Calculations on H<sub>2</sub>O<sub>2</sub> adsorbed on Si(111)-(1×1)-H with monolayer H termination of the top Si atoms (coverage 0.87 per nm², reacted: split into 2 × OH (on Si), 1 O-O bond opened) with rev-vdW-DF2//r2SCAN+rVV10 (remark: not checked against measurements; other products may be lower) yield an adsorption energy with surface reaction, referenced to the gas-phase molecule (exothermic negative) of -4.02 eV.